Computed values

According to PBEsol on HSE06 geometries, interstitial O paired with interstitial H (O_i–H_i) in diamond cubic Si (space group Fd-3m) (charge 0, spin 1/2, about Cs symmetry, nucleus: Si with 4 Si at 2.34 to 2.36 Å, 5.67 Å from the atom with the most spin) (remark: this charge is never the stable one; probably depends on the cell's size; the isotropic part lacks core polarization) has a ²⁹Si isotropic hyperfine coupling constant of -24.4 MHz and an anisotropic part b of the silicon-29 hyperfine interaction (where A∥ = a + 2b) of -0.29 MHz.